Simulation summary

formula & symmetry & theory & flatness of the equilibrium shape & mean surface energy of the equilibrium shape [J/m²] \\
\hline
Ba₂UO₃N & Immm & DFT (r2SCAN) & 1.139 & 0.79 \\